First-principles data

Task: estimate the r2SCAN result for Cd2OSe(110) surface (I-42d, no. 122).
Answer: surface energy 0.5 J/m²

Q: What does r2SCAN give for chalcopyrite copper aluminium disulphide(211) surface?
A: The surface energy is 0.8 J/m².

Q: What does r2SCAN give for Ga2SiSe(110) surface (I-42d, no. 122)?
A: The surface energy is 0.7 J/m².

Q: What does r2SCAN give for CaPd3Se4(211) surface (Pm-3n, no. 223)?
A: The surface energy is 0.6 J/m².

Q: What does r2SCAN+rVV10 give for Ba2Sr2MgCdMo2O12(0001) surface (R-3, no. 148)?
A: The surface energy is 1.3 J/m².

Task: estimate the r2SCAN+rVV10 result for the (110) surface of OsInGaAl (Pmn21).
Answer: surface energy 1.8 J/m²

Task: estimate the r2SCAN+rVV10 result for the (101) surface of GaAl3Te6 (Pm).
Answer: surface energy 0.3 J/m²

Q: What does r2SCAN+rVV10 give for Cs8TlPb8Br23(010) surface (Cm, no. 8) (remark: perhaps lowered by a distortion)?
A: The surface energy is 0.2 J/m².

Q: What does r2SCAN give for Ta3Ga2N(210) surface (P4132, no. 213)?
A: The surface energy is 2.1 J/m².

Q: What does r2SCAN+rVV10 give for orthorhombic magnesium silicon nitride(210) surface (Pna21, no. 33)?
A: The surface energy is 2.4 J/m².

Task: estimate the r2SCAN+rVV10 result for Co2As2TeSe(001) surface (P21, no. 4) (without spin polarization).
Answer: surface energy 1.1 J/m²

Task: estimate the r2SCAN result for Cs8Na4La4H8OF14(011) surface (Pmm2, no. 25).
Answer: surface energy 0.3 J/m²

Q: What does LDA give for YPb2Ge(061) surface (Cmcm, no. 63)?
A: The surface energy is 0.7 J/m².

Task: estimate the r2SCAN result for the (001) surface of Ni3CoTe8 (Pmma) (no spin).
Answer: surface energy 0.4 J/m²

Q: What does r2SCAN give for Be9Zn3As4Te6(150) surface (C222, no. 21)?
A: The surface energy is 0.5 J/m².

Task: estimate the r2SCAN result for MgZr2Cu2(001) surface (P4/mbm, no. 127).
Answer: surface energy 1.7 J/m²

Task: estimate the r2SCAN result for the (001) surface of Hf15WO32 (P1).
Answer: surface energy 1.6 J/m²

Q: What does r2SCAN+rVV10 give for Zn6As3Br2Cl(013) surface (I212121, no. 24)?
A: The surface energy is 0.4 J/m².

Task: estimate the r2SCAN result for the (210) surface of Ni3ZnC (Pm-3m) (no spin).
Answer: surface energy 2.0 J/m²

Task: estimate the r2SCAN+rVV10 result for TiTa3S6(100) surface (Pmma, no. 51).
Answer: surface energy 1.1 J/m²

Q: What does r2SCAN+rVV10 give for B2SO6(101) surface (C2, no. 5) (remark: may be polar)?
A: The surface energy is 1.1 J/m².

Task: estimate the r2SCAN+D4 result for the (01-12) surface of CdTe3 (P-3m1) (remark: perhaps lowered by a distortion).
Answer: surface energy 0.0 J/m²

Q: What does r2SCAN give for CoIr2(013) surface (Immm, no. 71)?
A: The surface energy is 2.3 J/m².

Task: estimate the r2SCAN result for BaRhPdInSn(100) surface (P4/nmm, no. 129).
Answer: surface energy 0.8 J/m²